* monoclinic Nb8As3P5 (space group Cm), (001) biaxial strain, ε_∥ = +3%, ε_⊥ = 0: GGA-PBEsol strain-induced change in total energy 36.22 meV per atom, mean in-plane stress σ_∥ (positive = tensile) 11.21 GPa